Within rVV10, Xe (xenon) (No. 194) (pressurized to 4 GPa) is found to have a relative enthalpy ΔH vs. the face-centered cubic structure of -0.27 meV/atom.
Kr (krypton) (No. 194) (pressurized to 8 GPa) was studied in r²SCAN+D4, where its relative enthalpy ΔH vs. the face-centered cubic structure equals -0.010 meV/atom.